When the reaction CHCHCHCHCC* + O* → CCHCHCHCC* + OH* on Rh(100) is calculated with rev-vdW-DF2 (remark: not checked against measurements), the energy change of the surface reaction, each species adsorbed on its own is -0.13 eV. We ran optB88-vdW//rev-vdW-DF2 on the reaction Ta((CH3)3CN)(N(CH3)2)2(NH2)* → Ta((CH3)3CN)(N(CH3)2)2* + NH2* on N-terminated ε-TaN(10-11) (remark: this method puts whole depositions too far uphill) and found that its energy change of the surface reaction, each species adsorbed on its own is -1.11 eV. We ran r2SCAN+rVV10 on the etch step (*Si)2SiBr2 + HBr(g) → (*Si)SiBr3 + *SiH (HBr breaking the Si-Si back bond; once the site has reacted with 1 Br2) on Si(100)-(2×1), with one Br on each dimer atom (1.18 nm² cell) (remark: not checked against measurements; includes the strain of a crowded layer; one ligand starts as a bridge to another atom; other bonds change too) and found that its E(product) − E(separated reactants) is 0.39 eV and its reaction energy from the separated reactants to the product, at the best site found is -0.40 eV. When the reaction Zr(C2H5)F3(a) + H(a) → ZrF3(a) + C2H6(a) on Al-terminated (110) D0₂₃-ZrAl3 is calculated with r2SCAN+rVV10//rev-vdW-DF2 (remark: this method puts whole depositions too far uphill), the energy change of the surface reaction, each species adsorbed on its own is 0.48 eV. When the reaction H* + H* → H2(g) (recombinative desorption) at two neighbouring top atoms (Al-H and Al-H) on H-covered AlN(0001) (three in four outer atoms covered by H, A = 1.00 nm²) is calculated with r2SCAN+rVV10 (remark: not checked against measurements), the reaction energy ΔE with the products at infinite separation is 2.64 eV, the ΔE_rxn to the adsorbed products, prior to product desorption is 2.22 eV and the desorption energy of the gas-phase product is 0.42 eV. We ran RPBE//rev-vdW-DF2 on the reaction MoHCp2Cl* → MoCp2Cl* + H* on Mo(110) (remark: this method puts whole depositions too far uphill; an adsorbate's ring lies on the surface, and has nearly left its metal) and found that its energy change of the surface reaction, each species adsorbed on its own is -0.06 eV. We ran rev-vdW-DF2//r2SCAN+rVV10 on the etch step SF4(g) → F (on 1 Ga) + SF3 (on 1 Sb) (SF4 breaking its S-F bond) on unpassivated GaSb(110) surface (simulation box with 1.58 nm² in-plane area) (remark: not checked against measurements) and found that its E(product) − E(separated reactants) is -0.73 eV. When the etch step ClF3(g) → Cl (on 2 Mo) + 3 F (each on 1 Mo) (ClF3 breaking its Cl-F bond) on bare beta-Mo2N(001) (periodic surface cell, 1.44 nm² in area) is calculated with r2SCAN+rVV10 (remark: not checked against measurements; its electronic state is in doubt; r2SCAN+rVV10's magnetism here may be an artefact; the surface is metastable, as it has a lower form), the E(product) − E(separated reactants) is -13.24 eV. We ran r2SCAN+rVV10 on the ligand transfer F* + Sn(acac)2 → acac* + SnF(acac), which hands acac to the added Zr atom (originally bonded to 6 F) on β-ZrF4(100) with one added ZrF4 unit (1.54 nm² cell) (remark: not checked against measurements; the product has a lower form) and found that its overall reaction energy, separated reactants to separated products is -0.20 eV. We ran rev-vdW-DF2 on the reaction cyclo[CH2CH2CH2CH2CH]* → cyclo[CH2CH2CH2CHCH]* + H* on Al/Cu-terminated η2-CuAl(001) (axes b < c < a) (remark: not checked against measurements) and found that its energy change of the surface reaction, each species adsorbed on its own is 0.16 eV. We ran ωB97M-V//r2SCAN+rVV10 on the reaction GaCl2* + H* → GaCl* + HCl(g) (elimination from an adsorbed fragment; the group's Cl leaves with the other site's H) at two bonded surface atoms (Ga-H and N-GaCl2) on otherwise uncovered (10-10) surface of GaN (slab model with a 1.32 nm² lateral cell) (remark: not checked against measurements; the surface rearranged as it relaxed) and found that its reaction energy with products at infinite separation is 1.50 eV. We ran r2SCAN+rVV10//rev-vdW-DF2 on the surface reaction SiH2Cl2(ads) → SiH2Cl(ads) + Cl(ads) on Ni/Si-terminated NiSi(111) initially covered with CO at 8.6 per nm² (slab area 1.16 × 10⁻¹⁴ cm² per cell) (remark: not checked against measurements; the surface itself rearranges; the layer rearranges into a higher form than its reference, and a lower one may exist) and found that its energy change of the surface reaction, each species adsorbed on its own is -0.12 eV. When the reaction PtO(Cp)* → PtO* + (Cp)* on Pt(111) is calculated with RPBE//rev-vdW-DF2 (remark: this method puts whole depositions too far uphill; an adsorbate's ring lies on the surface, and has nearly left its metal), the energy change of the surface reaction, each species adsorbed on its own is -0.60 eV. When the reaction ZrCp2Cl2* → ZrCp2Cl* + Cl* on Si-terminated ZrSi2(021) (axes c < a < b) is calculated with r2SCAN+rVV10//rev-vdW-DF2 (remark: this method puts whole depositions too far uphill), the energy change of the surface reaction, each species adsorbed on its own is -0.43 eV. We ran rev-vdW-DF2//r2SCAN+rVV10 on the etch step *HfBr + HBr(g) → *HfBr-Br + H (on 1 O), where Br is shared with Hf (HBr splitting its H-Br bond; once the site has reacted with 1 HBr) on clean (-111)-oriented slab of monoclinic HfO2 (periodic surface cell, 1.31 nm² in area) (remark: not checked against measurements; other bonds change too; the product isn't quite the equation's) and found that its E(product) − E(separated reactants) is -0.78 eV. We ran r2SCAN+rVV10 on the reaction O-H* + O-Ti(C5Me5)(OMe)2* → (O)2Ti(C5Me5)(OMe)* + MeOH (later ligand exchange; following O-H* + Ti(C5Me5)(OMe)3 → O-Ti(C5Me5)(OMe)2* + MeOH; the grafted Ti is bonded to one O of the surface) on hydroxylated anatase TiO2(001), with 4.7 terminal OH per nm² (1.28 nm² cell) (remark: not checked against measurements) and found that its reaction energy with products at infinite separation is 0.59 eV, its reaction energy to infinitely separated products (best site among those sampled) is 0.41 eV, its reaction energy with products still adsorbed is 0.09 eV and its desorption energy of the gaseous product is 0.49 eV. When the reaction Zr-O + NH3 → Zr-NH2 + H-O of one molecule with one Zr-O bond in amorphous Zr2Al2O7 (at one 2.17 Å bond picked as typical, with the attacked Zr bonded to 8 O, and the leaving O to 1 Al and 2 Zr at angles of 97° and 112° to the bond) is calculated with rev-vdW-DF2 on r2SCAN+rVV10 geometries (remark: the same calculation in r2SCAN+rVV10 missed its lab check on reaction energies; a learned potential made the glass; other bonds change too; the search is unsure in glasses with a metal; the attacked bond doesn't fully break), the energy of reaction from the separated gas molecule and glass, negative when energetically favored is 2.69 eV. We ran ωB97M-V//r2SCAN+rVV10 on the etch step (*O)2Si(OH)2 + HF(g) + NH3(g) → (*O)2SiF(OH) + H2O(g) + NH3(g) (HF replacing OH, with NH3 as the proton's relay) on amorphous SiO2 with an OH coverage of 4.1 nm⁻² (site with one Si atom initially bonded to four O atoms (1.60, 1.63, 1.64, 1.64 Å), 1.45 nm² surface cell) (remark: not checked against measurements; one patch of a glass that a learned potential made; one site of one small amorphous model; the surface is metastable, as it has a lower form) and found that its overall reaction energy, separated reactants to separated products is -0.23 eV, its ΔE (separated reactants → separated products, best site) is -0.29 eV, its ΔE_rxn (separated reactants → adsorbed products, before desorption) is -1.12 eV and its ΔE_des for both gaseous products is 0.88 eV. When CH3CH2OH* → CH3CHOH* + H* on Ru(0001) with 1.3 1,5-cyclooctadiene molecules per nm² preadsorbed (1.59 nm² cell, cod: 1,5-cyclooctadiene) is calculated with RPBE//rev-vdW-DF2 (remark: not checked against measurements), the energy change of the surface reaction, each species adsorbed on its own is 0.16 eV. We ran r2SCAN+rVV10//rev-vdW-DF2 on the elementary step CO2* → CO* + O* on CO-precovered Ir(211) (9.1 CO/nm²) (slab area 1.09 × 10⁻¹⁴ cm² per cell) (remark: not checked against measurements) and found that its energy change of the surface reaction, each species adsorbed on its own is 0.21 eV. We ran r2SCAN+rVV10//rev-vdW-DF2 on CH2CC(a) → CHCC(a) + H(a) on RuAl(110)-Al/Ru (remark: not checked against measurements; the slab's lower magnetic state isn't used) and found that its energy change of the surface reaction, each species adsorbed on its own is -0.34 eV. When splitting of chemisorbed SiHI2 into adsorbed SiI2 and a hydrogen adatom on Si-terminated Mo5Si3(110) is calculated with optB88-vdW//rev-vdW-DF2 (remark: not checked against measurements), the energy change of the surface reaction, each species adsorbed on its own is -0.18 eV. When the reaction H2* → 2 H* on Si-terminated tetragonal WSi2(112) precovered with 9.6 Cl per nm² (1.24 nm² cell) is calculated with r2SCAN+rVV10//rev-vdW-DF2 (remark: not checked against measurements; a stray imaginary mode, so a lower structure may lie near; the surface itself rearranges; the layer rearranges into a lower form than its reference; the search may have missed a lower arrangement of the layer; may include a further rebuilding of the surface), the energy change of the surface reaction, each species adsorbed on its own is -0.36 eV. We ran optB88-vdW//rev-vdW-DF2 on the reaction SiIN(CH3)2* → N(CH3)2* + SiI* on Si-terminated HfSi(210) (axes b < c < a) (remark: not checked against measurements) and found that its energy change of the surface reaction, each species adsorbed on its own is 0.44 eV. We ran PBE0-D3(BJ) on r2SCAN+rVV10 geometries on the reaction Al-O + NH3 → Al-NH2 + H-O of one molecule with one Al-O bond in amorphous Al2SiO5 (mean over 2 typical bonds) (remark: the same calculation in r2SCAN+rVV10 missed its lab check on reaction energies; a learned potential made the glass; the search is unsure in glasses with a metal; at some sites the attacked bond doesn't fully break) and found that its energy of reaction from the separated gas molecule and glass, negative when energetically favored is 1.84 eV. We ran optB88-vdW//rev-vdW-DF2 on splitting of chemisorbed CH3N(CH2)CH2CH2N into adsorbed CH2N(CH2)CH2CH2N and a hydrogen adatom on Al-terminated Ni2Al3(10-11) (remark: not checked against measurements) and found that its energy change of the surface reaction, each species adsorbed on its own is -0.23 eV. When the dissociation of adsorbed Al(CH3)2Cl2 into adsorbed Al(CH3)Cl2 and CH3 on the Al-terminated NiAl(100) surface is calculated with r2SCAN+rVV10//rev-vdW-DF2 (remark: this method puts whole depositions too far uphill), the energy change of the surface reaction, each species adsorbed on its own is -1.01 eV. When the reaction C2* → 2 C* on Al/Co-terminated CoAl(110) precovered with 3.3 I per nm² (slab area 0.91 × 10⁻¹⁴ cm² per cell) is calculated with optB88-vdW//rev-vdW-DF2 (remark: not checked against measurements), the energy change of the surface reaction, each species adsorbed on its own is -0.06 eV. We ran RPBE//r2SCAN+rVV10 on the etch step F2(g) → 2 F (each on 2 Sr) (F2 breaking its F-F bond) on tetragonal SrTiO3(001) exposing a bare SrO surface plane (periodic surface cell, 1.21 nm² in area) (remark: not checked against measurements) and found that its E(product) − E(separated reactants) is -4.14 eV. We ran rev-vdW-DF2 on Si3H8* → SiH3SiHSiH3* + H* on a RuSi(110) slab (CsCl type, Ru/Si-terminated) with a preadsorbed Cl coverage of 7.2 nm⁻² (slab area 0.97 × 10⁻¹⁴ cm² per cell) (remark: not checked against measurements; the surface itself rearranges; the layer rearranges into a higher form than its reference, and a lower one may exist; it may split as it lands; an adsorbate has partly split; an adsorbed state may be short-lived) and found that its energy change of the surface reaction, each species adsorbed on its own is 0.22 eV. We ran rev-vdW-DF2 on CH2CN* → CH2* + CN* on Hf/N-terminated HfN(100) (remark: not checked against measurements) and found that its energy change of the surface reaction, each species adsorbed on its own is 0.77 eV. We ran rev-vdW-DF2 on the reaction SiH2I2* → SiH2I* + I* on Si-terminated TaSi2(10-12) precovered with 7.9 Br per nm² (1.53 nm² cell) (remark: not checked against measurements; the surface itself rearranges; an adsorbed state may be short-lived; it may split as it lands; the layer rearranges into a higher form than its reference, and a lower one may exist; the layer has a lower arrangement that the search missed; may include a further rebuilding of the surface) and found that its energy change of the surface reaction, each species adsorbed on its own is 0.67 eV.